formula  space group  system  functional  result
C₂Cl₂FNS  P2₁2₁2₁  +2.4% equibiaxial strain in (001)  r2SCAN+rVV10  energy relative to the unstrained cell 0.884 meV/atom; mean in-plane stress, positive in tension 0.287 GPa
GaZnLa  C2/m  -  DFT-r2SCAN  density 6.734 g/cm³; mean distance to the nearest neighbour 2.780 Å; lattice constant a 10.72 Å; lattice constant b 4.630 Å; lattice constant c 7.604 Å; β of the conventional cell 134.3 °
Hf₂BiNaO₆  C2/m  -  MACE-MPA-0 (machine-learned potential)  formation energy -2.72 eV per atom
MnMg₂Cl₆  C2/m  (010)-layered antiferromagnetic order  rMS-RPBEl  magnetic moment 0.00 μB per atom
SiSSe  P2  on the lattice of GeSSe  r2SCAN+D3(BJ)  calculated smallest direct gap 0.983 eV
GaRuFe  Amm2  -  optPBE-vdW  density of states within about 0.4 eV of the Fermi level 0.922 states/eV per atom; spin polarisation near the Fermi level 7.55 %; largest spin moment on one atom 2.218 μB
Zn₃Cd₂Mg₂S₇  Cm  -  DFT-r2SCAN  formation energy -1.11 eV per atom
BiAg₃Se₄  C2/m  -  DFT-PBEsol  formation energy -0.13 eV per atom
SrLaRu2Ge2  P4mm  -  DFT-PBEsol  volume 22.0 Å³ per atom
Pt₃Co  Pm3̄m  ε = +1.5% along [110], all other strain components zero  PBEsol+DMFT  largest lasting moment of a d shell in the paramagnet 1.780 μB; largest instantaneous moment of a d shell 1.985 μB
YScAu2Si2  P3m1  -  DFT-PBEsol  volume 18.5 Å³ per atom
LuYN₂  P3̄m1  P = 8 GPa  DFT-r2SCAN  volume 13.5 Å³ per atom
CdCa  Fd3̄m  -  DFT-HSE06  calculated band gap 0.00 eV
NaSbSe₂  C2/c  -  MACE-MPA-0 (machine-learned potential)  volume 27.9 Å³ per atom
In₃B₂As₄Sb  Cm  -  PET-MAD-S 1.6 (machine-learned potential)  volume 22.6 Å³ per atom
CoRuGe₂Si₂  R3̄m  -  DFT-PBEsol  density of states within about 0.2 eV of the Fermi level 0.369 states/eV per atom